{"formula": "CaPt3Al2", "sg": "P6/mmm", "xc": "r2SCAN", "stiffness matrix element C44 [GPa]": 70.97, "Poisson's ratio (Hill)": 0.275, "vL (polycrystal) [km s⁻¹]": 4.852, "transverse sound velocity vt of the polycrystalline aggregate [km s⁻¹]": 2.702, "θD from the mean sound velocity [K]": 344.3}